We ran DFT (r2SCAN) on the copper magnesium aluminum selenide CuMg2AlSe4 [I-42m] and found that its enthalpy of formation is -1.1 eV atom⁻¹.